We ran r2SCAN meta-GGA on an oxygen vacancy in an O-rich Ru(0001)/a-SiO2/Ru(0001) stack (1.1 additional O per nm²) (6.4 Å from the electrode's outer plane at interface 2, in the amorphous SiO2, at a site bonded to 2 Si, 10.5×10¹³ per cm²) (remark: one site in one model; not checked against measurements) and found that its E_form (EF = electrode Fermi level, μ referenced to molecular O2) is 5.71 eV, its reaction energy for O scavenging from this site by the electrode, interstitial incorporation in its interior (negative = exothermic) is 6.66 eV and its interface segregation energy of O from this site, nearer interface (negative if favourable) is 2.69 eV.

We ran LAK on Cl_O in a stack of (010)-oriented m-ZrO2 between (001)-oriented TiN electrodes with an O excess of 5.5 nm⁻² (10.4 Å from the electrode's outer plane at interface 1, in the monoclinic ZrO2, at a site bonded to 3 Zr, 9.2×10¹³ per cm²) (remark: one site in one model; not checked against measurements) and found that its E_f at the electrode's EF (Cl2 and O2 molecule references) is 4.67 eV.

We ran r2SCAN meta-GGA on interstitial H in a stack of amorphous Al2O3 between Ru(0001) electrodes (3.1 Å inside the electrode from interface 1, 10.5×10¹³ per cm²) (remark: one site in one model; not checked against measurements) and found that its E_form (EF = electrode Fermi level, μ referenced to molecular H2) is 0.31 eV.

We ran GGA-PBEsol on Al on N's site in a stack of amorphous HfO2 and amorphous SiO2 between TiN(001) electrodes with 1.7 more O per nm² (2.3 Å from the electrode's outer plane at interface 1 (with the amorphous HfO2), at a site bonded to 5 Ti, 8.6×10¹³ per cm²) (remark: one site in one model; the defect moves or rebonds away from this site; includes another atom's leaving its site; includes a wider rearrangement of the stack; not checked against measurements) and found that its formation energy at the electrode's Fermi level (against fcc Al and N2 molecules) is 2.96 eV.